First-principles data

Q: What does r2SCAN+D3(BJ)-ATM give for a neutral Zr monovacancy (VZr) in Ba2GeO6Zr [#225] (40-atom simulation cell) (remark: doubtful: the moment doesn't fit the electron count, so bands are partly filled on this k-mesh)?
A: The M_tot per cell is 3.333 μ_B and the largest on-site spin moment is 0.315 μ_B.

Task: estimate the PBEsol+SOC result for a neutral Al monovacancy (VAl) (site 5 of 7) in Al7As2P5 [#160] (56-atom simulation cell) (remark: doubtful: the moment doesn't fit the electron count, so bands are partly filled on this k-mesh).
Answer: M_tot per cell 1.199 μ_B, largest on-site spin moment 0.236 μ_B and maximum on-site orbital magnetic moment (absolute value) 0.003 μ_B

Task: estimate the r2SCAN+rVV10 result for Fe substituting for Ge in GeAs2Te4 [R-3m] (1 in 4).
Answer: M_tot per cell 4 μ_B and largest on-site spin moment 3.307 μ_B

Task: estimate the r2SCAN+D3(BJ) result for an In substitutional on Zr (InZr) in Ge2N4Zr [#9] (16.7% In substitution).
Answer: M_tot per cell 1 μ_B and largest on-site spin moment 0.541 μ_B

Q: What does r2SCAN meta-GGA give for a Ta substitutional on Mo (TaMo) in monoclinic double perovskite CaMoO6Sr2 (1 out of 4)?
A: The M_tot per cell is 1 μ_B and the largest on-site spin moment is 0.194 μ_B.

Q: What does TASK give for a Ni substitutional on Li (NiLi) in Li2Na2P2Sr [#166] (1 out of 14)?
A: The M_tot per cell is 0.993 μ_B and the largest on-site spin moment is 0.766 μ_B.

Q: What does DFT (PBEsol) give for a S substitutional on O (SO) (site 4 of 4) in BaO4Ru [#14] (1 out of 16) (remark: doubtful: the cell isn't fully relaxed)?
A: The M_tot per cell is 6 μ_B and the largest on-site spin moment is 0.849 μ_B.

Q: What does MVS give for an Au substitutional on Al (AuAl) (12-fold site) in ε-Al8Fe5 (1 out of 16) (remark: doubtful)?
A: The M_tot per cell is 18.5 μ_B.

Task: estimate the DFT-LDA result for a Ge substitutional on Bi (GeBi) in BiGaO3 [#26] (1 out of 6).
Answer: M_tot per cell 0.976 μ_B and largest on-site spin moment 0.528 μ_B

Task: estimate the MS-PBEl result for an Ag substitutional on Sn (AgSn) in strontium stannate (SrSnO3) [#74] (25% Ag substitution).
Answer: M_tot per cell 0.917 μ_B and largest on-site spin moment 0.322 μ_B

Task: estimate the HISS result for a neutral Ca monovacancy (VCa) in CaCuF6 [#148] (32-atom simulation cell).
Answer: M_tot per cell 2 μ_B and largest on-site spin moment 1.386 μ_B

Q: What does r2SCAN meta-GGA give for a Cu substitutional on Cd (CuCd) in CdFr2Te2 [#72] (1 out of 6)?
A: The M_tot per cell is 1 μ_B and the largest on-site spin moment is 0.279 μ_B.